Formula & Symmetry & Theory & Net moment [μB/atom] \\
\hline
barium vanadium chromium oxide (Ba$_2$VCrO$_6$) & P4/mmm, No. 123 & r²SCAN & 0.30 \\